[r²SCAN+rVV10] niobium vanadium telluride (Nb₂VTe₄) (P2₁/m, #11): E_f = -0.5 eV per atom
[r²SCAN+rVV10] Mg₂Ga₂PN₅ (Pna2₁, #33): E_f = -1.0 eV per atom
[DFT (r2SCAN)] Cs₁₂P₄O₃Se₅S₈ (P1, #1): E_f = -1.4 eV per atom
[r²SCAN+rVV10] Ag₂Hg₂GeO₅ (C2, #5), non-spin-polarized: E_f = -0.8 eV per atom
[DFT (r2SCAN)] intermetallic Ta₃Ni₂Ga (P4/mmm, #123): E_f = -0.2 eV per atom
[DFT (r2SCAN)] Heusler Co₂MnSb: E_f = -0.2 eV per atom
[DFT (r2SCAN)] intermetallic Mn₂Be₁₄Al₃ (P6̄m2, #187): E_f = -0.1 eV per atom
[DFT (r2SCAN)] tantalum niobium nitride (TaNbN₂) (P6̄m2, #187): E_f = -1.3 eV per atom
[DFT (r2SCAN)] barium lanthanum niobium arsenide (Ba₂La₂NbAs₅) (P2₁/m, #11): E_f = -1.2 eV per atom
[DFT (r2SCAN)] intermetallic Cs₂ZnPb (Cmcm, #63): E_f = -0.2 eV per atom
[HSEsol] Ga3RhO6 (R3): E_f = -1.8 eV per atom
[r²SCAN+rVV10] Al2MoTe4 (Cmcm): E_f = -0.4 eV per atom
[r²SCAN+rVV10] MnVSe₃F (C2/m, #12): E_f = -1.3 eV per atom
[r²SCAN+rVV10] Sc2Ge2Te5 (C2/m): E_f = -0.8 eV per atom
[r²SCAN+U] actinium iron aluminum oxide (Ac₂FeAlO₆) (P4/mbm, #127): E_f = -3.3 eV per atom
[DFT (r2SCAN)] Sc7N (P-3m1): E_f = -0.5 eV per atom
[DFT (r2SCAN)] intermetallic HfPt₄Al (P4/mmm, #123): E_f = -1.1 eV per atom
[DFT (PBEsol)] Mg2TiVN4 (I-4m2): E_f = -1.2 eV per atom
[DFT (r2SCAN)] zirconium titanium arsenide (ZrTiAs₂) (P6₃mc, #186): E_f = -1.2 eV per atom
[DFT (r2SCAN)] LiAg2VO4 (Cc): E_f = -1.7 eV per atom
[r²SCAN+rVV10] zirconium vanadium sulfide (ZrV₂S₅) (P1̄, #2): E_f = -1.4 eV per atom
[DFT (r2SCAN)] cobalt copper nitride (Co₃CuN) (Pm3̄m, #221): E_f = 0.0 eV per atom
[r²SCAN+rVV10] bismuth tungsten oxide (Bi₂WO₇) (Cc, #9): E_f = -1.5 eV per atom
[r²SCAN+rVV10] BiPtTiO6 (P312): E_f = -1.7 eV per atom